Simulation summary

HSE06 hybrid DFT predicts that MgAlNbWN4 (#57) has a calculated band gap of 1.10 eV.